r²SCAN gives tetragonal La5GaSn2 (space group I4/mcm, No. 140) a formation energy of -0.74 eV per atom. r2SCAN+rVV10 predicts that monoclinic Ba2Si3O8 (space group P2_1/c, No. 14) has a formation energy of -3.24 eV per atom. Measurements on it find a formation enthalpy of -1000.2 kcal/mol (298 K). r²SCAN gives Ba2Cu3Ge5 (space group Ibam) a formation energy of -0.34 eV per atom. r2SCAN+U predicts that monoclinic MgFeSi2O6 (space group C2/c, No. 15) has a formation energy of -2.80 eV per atom. Experimentally, MgFeSi2O6 (hypersthene, Pbca) has a formation enthalpy of -2.856 eV/atom. r2SCANh gives monoclinic Ca2Sn3O8 (space group C2/m, No. 12) a formation energy of -2.33 eV per atom. HSE gives monoclinic Mg4Mo2O9 (space group C2/c, No. 15) a formation energy of -2.38 eV per atom. r2SCAN+rVV10 predicts that tetragonal Li4HgBi3 (space group P4/mmm, No. 123) has a formation energy of -0.39 eV per atom. r2SCAN+rVV10 predicts that monoclinic Ag2CdSnSe3S (space group Cm, No. 8) has a formation energy of -0.39 eV per atom. r2SCANh predicts that monoclinic Cd2Zn2Te3Se (space group C2, No. 5) has a formation energy of -0.66 eV per atom. r²SCAN gives orthorhombic NaPbF3 (space group Pnma, No. 62) a formation energy of -2.70 eV per atom. r2SCANh predicts that monoclinic Li2SnO3 has a formation energy of -2.06 eV per atom. r2SCAN+rVV10 predicts that Dy2CF2 (space group P-3m1) has a formation energy of -2.76 eV per atom.